Simulation summary

excess Ga atom in non-crystalline Ta39Al14N47, initially placed in the largest voids and relaxed, averaged over sites by PBEsol on r²SCAN geometries (remark: the same calculation in r2SCAN missed its lab check; a learned potential made the glass; other atoms move most in some hops; single hops understate the barrier to diffusion) => smallest single-jump activation barrier 1.14 eV, insertion energy at the transition state of the easiest hop, with respect to bulk Ga 2.62 eV
excess La atom in non-crystalline Zr41Si11N48, initially placed in the largest voids and relaxed, averaged over sites by PBEsol on r²SCAN geometries (remark: the same calculation in r2SCAN missed its lab check; a learned potential made the glass; other atoms move most in some hops; single hops understate the barrier to diffusion) => smallest single-jump activation barrier 2.19 eV
an extra La atom in amorphous Ta40W35Si25, relaxed from the largest voids, mean over sites by PBEsol on r²SCAN geometries (remark: the same calculation in r2SCAN missed its lab check; a learned potential made the glass; the glass settled further at some sites; single hops understate the barrier to diffusion) => smallest single-jump activation barrier 3.06 eV, insertion energy at the transition state of the easiest hop, with respect to bulk La 5.98 eV
excess Re atom in non-crystalline Ni55W45, initially placed in the largest voids and relaxed, averaged over sites by PBEsol on r²SCAN geometries (remark: the same calculation in r2SCAN missed its lab check; a learned potential made the glass; other atoms move most in some hops; single hops understate the barrier to diffusion) => smallest single-jump activation barrier 2.67 eV